Task: estimate the r2SCAN result for the (010) intermetallic CaLa₂Ni₄Ga₂ surface (C2/m) (t_film = 8.3 Å).
Answer: E_surf 1.3 J/m2

Task: estimate the MS0 result for a Ca atom occupying an Y lattice site in intermetallic Mg₂YPd₃ (P4/mmm) (site fraction 1/4).
Answer: DOS near EF (about ±0.4 eV) 0.401 states/eV per atom

Q: What does PBEsol give for Ag₂PbMnCl₆ (silver lead manganese chloride) (R3̄)?
A: The hole conductivity effective mass (directional harmonic mean) is 0.869 m_e, the Voigt–Reuss–Hill shear modulus is 8.48 GPa, the modulus of elasticity (Hill average) is 23.41 GPa, the elastic stiffness constant C11 is 50.77 GPa, the elastic stiffness constant C12 is 29.88 GPa and the elastic stiffness constant C13 is 25.50 GPa.

Task: estimate the PBEsol result for the (001) surface plane of RuP₃ (ruthenium phosphide) (P1̄) (t_film = 18.1 Å).
Answer: E_surf 2.0 J/m2

Q: What does LDA give for a Cl atom occupying a Br lattice site (next to 3 Na and 3 Sn) in a sheet of NaSnBr₃ (sodium tin tribromide) (site fraction 1/12)?
A: The electron affinity χ is 4.4 eV.

Q: What does r2SCAN give for the (100) surface of W6Mo (I4/mmm) (4.7 Å film) (remark: doubtful: the cells may differ in a second way, such as a distortion that only some of them made, so their differences needn't come from the stated change)?
A: The work function φ is 4.1 eV.

Q: What does PBEsol give for a Rb atom occupying a Ba lattice site in rhombohedral barium metatitanate (R3m) (site fraction 1/9)?
A: The substitution energy is 4.8 eV.

Q: What does r2SCAN give for MgY8S4 (C2/m)?
A: The DOS near EF (about ±0.4 eV) is 0.725 states/eV per atom.

Q: What does SevenNet-0 (machine-learned potential) give for neutral interstitial S in BaMgSiS₄ (P2₁/m) (pure-element reservoirs, 28-atom supercell)?
A: The energy of formation is 0.5 eV.

Task: estimate the r2SCAN result for the (100) Cs₂TiBr₅I surface (I4mm) (t_film = 7.7 Å).
Answer: electron affinity χ 4.7 eV

Q: What does LDA give for intermetallic Nb₄Ru₅Zn (P4/mmm)?
A: The DOS near EF (about ±0.2 eV) is 1.026 states/eV per atom.

Task: estimate the r²SCAN+D3(BJ) result for a neutral Se antisite on the Ta site in a sheet of TaSe₂ (tantalum(IV) selenide) (supercell of 36 atoms).
Answer: work function φ 5.5 eV

Q: What does PBEsol give for an Al atom occupying a Ga lattice site in V₃Ga₂C (vanadium gallium carbide) (P4₁32) (site fraction 1/8)?
A: The substitution energy is 0.0 eV.

Task: estimate the PBEsol result for P substituting for Se (6-fold site) in a sheet of Bi2Se2Te (1 in 14) (remark: doubtful).
Answer: work function φ 5.4 eV

Q: What does PBEsol give for PtGeTe (Pca21)?
A: The computed highest occupied to lowest unoccupied eigenvalue gap is 0.045 eV.

Q: What does r2SCAN give for a Fe atom occupying an Al lattice site (next to 6 Al, 1 Co, 1 Cu and 3 Rh) in intermetallic RhCoCu₂Al₆ (P3m1) (site fraction 1/18)?
A: The substitution energy is 1.8 eV.